MACE-MPA-0 (machine-learned potential) run on KAgMnCl₆ (potassium silver manganese chloride) (space group No. 149) finished: lowest ω_opt(Γ) (< 0 if imaginary) = 31.72 cm⁻¹
PBEsol run on Si3As4 (space group P-43m), -1.5% uniaxial strain along [111] finished: lowest ω_opt(Γ) (< 0 if imaginary) = 88.10 cm⁻¹
PBEsol run on Al2CS (space group P-4m2) finished: lowest ω_opt(Γ) (< 0 if imaginary) = 219.5 cm⁻¹
PBEsol run on Ag1 In1 Si1 Te4 Zn1 (space group No. 82) finished: lowest ω_opt(Γ) (< 0 if imaginary) = 23.55 cm⁻¹
HSE06 run on Ta2CrRu (space group P4/mmm) finished: lowest ω_opt(Γ) (< 0 if imaginary) = 103.2 cm⁻¹
PBEsol run on Ca1 La1 P1 Te1 (space group No. 160) finished: lowest ω_opt(Γ) (< 0 if imaginary) = 95.75 cm⁻¹
PBEsol run on Ba₃ZnS₄ (barium zinc sulfide) (space group No. 167) finished: lowest ω_opt(Γ) (< 0 if imaginary) = 63.22 cm⁻¹
PBEsol run on As1 Cu2 K1 O4 (space group No. 23) finished: lowest ω_opt(Γ) (< 0 if imaginary) = 67.00 cm⁻¹
PET-MAD-S 1.6 (machine-learned potential) run on SnPtS₄ (tin platinum sulfide) (space group No. 109) finished: lowest ω_opt(Γ) (< 0 if imaginary) = -107.5 cm⁻¹
rVV10 run on C1 I1 N1 (space group No. 59), P = 1.5 GPa finished: lowest ω_opt(Γ) (< 0 if imaginary) = 60.78 cm⁻¹
PET-MAD-S 1.6+D3(BJ) (machine-learned potential) run on Al2 C6 Cl10 N2 Te4 (space group No. 2) finished: lowest ω_opt(Γ) (< 0 if imaginary) = 18.85 cm⁻¹
PET-OMat-S (machine-learned potential) run on B6 N1 Sb5 (space group No. 25) finished: lowest ω_opt(Γ) (< 0 if imaginary) = -468.8 cm⁻¹
PET-MAD-S 1.6 (machine-learned potential) run on intermetallic ScCu₅ (space group No. 216) finished: lowest ω_opt(Γ) (< 0 if imaginary) = 102.5 cm⁻¹
PET-MAD-S 1.6 (machine-learned potential) run on As2 Bi3 Sb1 Y6 (space group No. 12) finished: lowest ω_opt(Γ) (< 0 if imaginary) = 44.95 cm⁻¹
PBEsol run on K2AlGaS4 (space group C2) finished: lowest ω_opt(Γ) (< 0 if imaginary) = 38.16 cm⁻¹
MACE-MPA-0 (machine-learned potential) run on Al3 As2 P1 (space group No. 71) finished: lowest ω_opt(Γ) (< 0 if imaginary) = 98.81 cm⁻¹